Within r²SCAN, Cd(In) (site 2 of 2) in Zr3In [P6_3/mmc, hexagonal] (1 out of 8) is found to have a lattice constant a of 6.303 Å, a lattice constant c of 10.37 Å, a mean distance from the doped site to its 12 nearest neighbours of 3.164 Å and a change in volume per atom of -0.112 %.
Sr2Rh4Sn3Sb [P-4m2, tetragonal] was studied in r²SCAN, where its lattice constant a equals 4.580 Å and its lattice constant c equals 10.58 Å.
Within r²SCAN, LaGaAl3 [I4mm] is found to have a lattice constant a of 4.319 Å, a lattice constant c of 11.11 Å, a density of 4.644 g/cm³, a mean distance to the nearest neighbour of 2.726 Å and a shortest distance between two atoms of 2.537 Å.
Within r²SCAN, Si substituting for P (site 6 of 6) in GaAl4B3P8 [Cm] (12.5% Si) is found to have a lattice constant a of 12.73 Å, a lattice constant b of 7.241 Å, a lattice constant c of 6.257 Å, a mean distance from the doped site to its 4 nearest neighbours of 2.240 Å and a change in volume per atom of 0.428 %.
Ag4Zn [C2/m] was studied in r²SCAN, where its lattice constant a equals 4.853 Å, its lattice constant b equals 14.70 Å and its lattice constant c equals 2.912 Å.
Na3Sr3P2Sb [P31m, trigonal] was studied in r²SCAN, where its lattice constant a equals 7.838 Å and its lattice constant c equals 4.624 Å.
Within r²SCAN, Nb(Ta) (next to 12 Cr, 3 Hf and 1 Ta) in HfTa2Cr8Al [P3m1, trigonal] (1 out of 6) is found to have a lattice constant a of 4.866 Å, a lattice constant c of 7.984 Å, a mean distance from the doped site to its 16 nearest neighbours of 2.904 Å and a change in volume per atom of 0.075 %.
Ir substituting for Nb in fergusonite LaNbO4 [C2/c] (1 in 4) was studied in HSE, where its lattice constant a equals 7.197 Å, its lattice constant b equals 11.42 Å, its lattice constant c equals 5.126 Å, its mean distance from the doped site to its 4 nearest neighbours equals 1.907 Å and its change in volume per atom equals -1.716 %.
Ta6W5Ru [Immm] was studied in r²SCAN, where its lattice constant a equals 4.549 Å, its lattice constant b equals 6.429 Å, its lattice constant c equals 13.62 Å, its density equals 17.55 g/cm³, its mean distance to the nearest neighbour equals 2.777 Å and its shortest distance between two atoms equals 2.773 Å.
Ta(Mo) in Al2MoO6 [P4_2/mnm, tetragonal] (1 out of 4) was studied in r²SCAN, where its lattice constant a equals 4.492 Å, its lattice constant c equals 8.622 Å, its mean distance from the doped site to its 6 nearest neighbours equals 1.977 Å and its change in volume per atom equals 0.852 %.
Al(Fe) in Ba3CaFe2O9 [P-3m1, trigonal] (1 out of 4) was studied in r²SCAN, where its lattice constant a equals 5.669 Å, its lattice constant c equals 7.122 Å, its mean distance from the doped site to its 6 nearest neighbours equals 1.935 Å and its change in volume per atom equals 0.723 %.
CaMg5InGa [C2/c, monoclinic] was studied in GGA-PBEsol (remark: doubtful: the k-mesh, or the interpolation on it, may be too coarse), where its lattice constant a equals 9.629 Å, its lattice constant b equals 11.31 Å, its lattice constant c equals 7.421 Å and its β of the conventional cell equals 112.9 °.